Computed values

Y2ScInN4 (Cmmm), at 5 GPa
functional: r²SCAN
atomic volume: 13 Å^3/atom

Ba₄ZnCd₃Sn₄ (Imm2)
functional: MACE-MPA-0 (machine-learned potential)
atomic volume: 34 Å^3/atom

Hg6Se5Te (P3m1)
functional: r2SCAN+rVV10
atomic volume: 30 Å^3/atom

MgCdZn₂O₄ (I-42m)
functional: PBEsol
atomic volume: 13 Å^3/atom